Computed values

Se atom replacing the N of an N dangling bond backed by two Si, near the Si3N4 interface on polar Al0.25Ga0.75N faces, a-Si3N4, 3.3 Å from interface 1 on metal-polar Al0.25Ga0.75N(0001) by HSE06 (remark: one site in one model; a metastable level; the glass itself may hold the carrier; the carrier is trapped on other atoms nearby; this method missed its lab check) => energy of the +1/0 transition level relative to the valence-band edge of Al0.25Ga0.75N 0.92 eV
(V_N + H) near the interface of Al0.25Ga0.75N(0001) with overlying Al2O3, 1.5 Å from the Al2O3/Ga-face Al0.25Ga0.75N(0001) interface (interface 1), on the Al0.25Ga0.75N side by r2SCAN (remark: one site in one model; a metastable level in HSE06; includes a wider rearrangement of the stack; the same calculation in HSE06 missed its lab check) => energy of the +1/0 transition level relative to the valence-band edge of Al0.25Ga0.75N 1.40 eV
a Ga dangling bond (backed by three N) with added NH2 near the interface of SiO2 on the polar faces of Al0.25Ga0.75N, 0.6 Å into the Al0.25Ga0.75N from interface 1, the metal face, (0001), of Al0.25Ga0.75N against SiO2 by TASK (remark: one site in one model; a lower structure may be missing; the passivant also bonds to other atoms; its depth differs with its charge; the same calculation in HSE06 missed its lab check) => energy of the +2/0 transition level relative to the valence-band edge of Al0.25Ga0.75N 0.04 eV